Simulation summary

Crystal & Symmetry & Case & Method & Remark & Result \\
\hline
BaMg₂Au₂ & I4/mmm, #139 & - & PBEsol & - & volume 24 Å³/atom \\
NiCo₂Al₃ & I4/mmm, #139 & - & revTPSS & - & density of states within about 0.4 eV of the Fermi level 0.447 states/eV per atom; spin polarisation near the Fermi level 16.25 %; largest spin moment on one atom 0.658 μB \\
Sr₂HfNbS₆ & P4/mmm, #123 & - & MACE-MPA-0 (machine-learned potential) & - & lowest optical phonon at the zone centre (negative if imaginary) -89.91 cm⁻¹ \\
ZnHgAs₂P₂ & C2, #5 & C2-type order, 83% pairs of dissimilar atoms & HSE06 & doubtful: it includes the strain energy of another functional's geometry & formation energy 0.0 eV/atom \\
bromoform (CHBr3) & P63 & at 4 GPa & LDA & - & volume 17 Å³/atom \\
TaNb₃C₂N₂ & P3m1, #156 & - & r2SCAN & - & lattice constant a 3.001 Å; lattice constant c 11.46 Å; density 9.507 g/cm³; mean distance to the nearest neighbour 2.225 Å \\
Ti₂CrPt₉ & P4/mmm, #123 & biaxially strained by -3% in the (110) plane & MACE-MPA-0 (machine-learned potential) & - & energy relative to the unstrained cell 37.52 meV/atom; mean in-plane stress, positive in tension -13.06 GPa \\
GdYP2 & R-3m & +1.2% biaxial strain in the (0001) plane & PBEsol & - & magnetic moment 1.7 μB/atom \\